First-principles data

compound  case  method  remark  transition-state energy (relative to the separated reactants) [eV]  activation barrier (from the adsorbed state) [eV]
a-SiO2 with a surface OH coverage of 4.1 per nm²  reaction O-[C3H9Si]* + RuCpEt(CO)2 → O-Ru(C5H5)(CO)2* + [C3H9Si]Et (RuCpEt(CO)2 = dicarbonyl(cyclopentadienyl)(ethyl)ruthenium) at a full inhibitor layer of (dimethylamino)trimethylsilane (bound by SiMe3(NMe2) + H* → SiC3H9* + C2H7N; 2.8 per nm²), less one molecule per cell,, in-plane cell area 1.45 nm²  ωB97M-V//r2SCAN+rVV10  not checked against measurements; from a constrained structure, not a true saddle; one patch of a glass that a learned potential made; the slab has a lower form  4.18  4.95